| formula | symmetry | theory | calculated minimum vertical band gap [eV] | observed |
|---|---|---|---|---|
| zinc-blende CdTe | F-43m | PBE0@PBE | 2.006 | band gap 1.45 eV (298 K) |